DFT results

compound & space group & functional & result \\
\hline
Fr2NaCeBr6 & Fm-3m & r²SCAN+U & energy above hull 0.0 meV/atom; density 4.64 g/cm³ \\
Mg3PuZr2N6 & C2/m & r2SCAN meta-GGA & energy above hull 29 meV/atom; cohesive energy 5.50 eV/atom; density 6.73 g/cm³; formation energy with spin-orbit coupling -1.475 eV/atom \\